| crystal | functional | remark | dissociation energy at 0 K [eV] |
|---|---|---|---|
| the gas-phase dissociation AgCl(C2H4)⁺ → AgCl⁺ + C2H4 | ωB97M-V//ωB97X-D3(BJ) | not checked against measurements | 1.50 |
| gas-phase dissociation Nb(SiH3)F4⁺ (rearranged) → NbF4⁺ + SiH3 | ωB97M-V//ωB97X-D3(BJ) | not checked against measurements | 2.24 |
| the gas-phase dissociation WO2Me⁺ → WO2 + CH3⁺ | ωB97M-V//ωB97X-D3(BJ) | not checked against measurements; spin-contaminated | 4.44 |
| the gas-phase dissociation MnBr(CO)5⁺ → Mn(CO)5⁺ + Br | ωB97M-V//ωB97X-D3(BJ) | not checked against measurements; far from the other functionals; the double hybrid and the other functionals disagree; a ground state's spin is unsure | 1.70 |